First-principles data

[r2SCAN] KNaTeO₃·3H₂O (space group No. 159): CBM effective mass = 1.50 mₑ
[r2SCAN] AgNb₃O₈ (space group No. 8): CBM effective mass = 1.20 mₑ
[r2SCAN+rVV10] Sr₆TeSe₃S₂ (space group No. 12): CBM effective mass = 0.40 mₑ
[r2SCAN+U] Li7Fe5O12 (space group C2): CBM effective mass = 7.90 mₑ
[r2SCAN] Ba8Hf3Sb4O24 (space group I4/mmm): CBM effective mass = 0.59 mₑ
[r2SCAN] Na₂NpTaN₄ (space group No. 10): CBM effective mass = 1.50 mₑ
[r2SCAN+rVV10] AgAtCl2 (space group C2/m): CBM effective mass = 0.47 mₑ
[r2SCAN+rVV10] C₄H₂₀I₈N₂O₄Sb₂ (space group No. 14): CBM effective mass = 2.30 mₑ
[r2SCAN+rVV10] PdTeIBr (space group P-1): CBM effective mass = 0.48 mₑ
[r2SCAN] Na₂Al₂SnO₆ (space group No. 162): CBM effective mass = 0.44 mₑ
[r2SCAN] Ba3Al3N5 (space group P-1): CBM effective mass = 1.30 mₑ
[r2SCAN] rutile ZnF₂ (space group No. 136): CBM effective mass = 0.46 mₑ
[r2SCAN+rVV10] C₂₃H₁₄O₃ (space group No. 2): CBM effective mass = 21.00 mₑ
[r2SCAN+rVV10] Cs3NaMo2S8 (space group P-3m1): CBM effective mass = 2.00 mₑ
[r2SCAN] GeAs₄S₈ (space group No. 216): CBM effective mass = 0.31 mₑ
[r2SCAN] Pb₄AlSb₃O₁₃ (space group No. 160): CBM effective mass = 0.29 mₑ
[r2SCAN] Ca₂ZnWN₄ (space group No. 31): CBM effective mass = 1.90 mₑ
[r2SCAN] CsKRhF₆ (space group No. 149): CBM effective mass = 28.00 mₑ
[r2SCAN] K₂C₃O₅N₄ (space group No. 14): CBM effective mass = 6.30 mₑ
[r2SCAN] Ba₂ZrW₂N₆ (space group No. 166): CBM effective mass = 0.46 mₑ
[r2SCAN] K₂HgF₄ (space group No. 43): CBM effective mass = 0.70 mₑ
[r2SCAN+rVV10] C₉H₁₄O₅ (space group No. 4): CBM effective mass = 21.00 mₑ
[r2SCAN+rVV10] Rb2Na2ZrTe4 (space group C222): CBM effective mass = 1.90 mₑ
[r2SCAN+rVV10] RbSrZnBr₅ (space group No. 15): CBM effective mass = 0.41 mₑ
[r2SCAN+U] La3Ti3O8Se2 (space group P21/m): CBM effective mass = 3.00 mₑ
[r2SCAN+rVV10] CsAgBaBr4 (space group P21/m): CBM effective mass = 0.41 mₑ
[r2SCAN+rVV10] Ga₂S₃ (space group No. 109): CBM effective mass = 0.51 mₑ
[r2SCAN+rVV10] KAcSnS₄ (space group No. 11): CBM effective mass = 0.76 mₑ
[r2SCAN+rVV10] KLaS₂ (space group No. 166): CBM effective mass = 0.69 mₑ
[r2SCAN+rVV10] KTlI₂ (space group No. 166): CBM effective mass = 0.44 mₑ
[r2SCAN+U] ZnMo₂O₄ (space group No. 1): CBM effective mass = 0.49 mₑ
[r2SCAN] Ca₂BiHfO₆ (space group No. 146): CBM effective mass = 3.80 mₑ